First-principles data

compound, system, theory, remark, quadrupole coupling C_Q of ¹⁷O [MHz]
"amorphous multicomponent oxide with In, Ga and Zn cations in a mole ratio of 4:1:1", "O atom (bonded to 2 Ga and 1 Zn; to 2 Ga and 2 Zn without the defect; 2.63 Å from the defect) at an O vacancy (charge +2; the missing O was bonded to 2 In and 1 Ga; nearest metals In at 2.0 Å, Ga at 2.1 Å, In at 2.7 Å, Zn at 3.1 Å and Ga at 3.1 Å)", HSE06 on r2SCAN geometries, such values missed their lab check; a learned potential made the glass, -5.29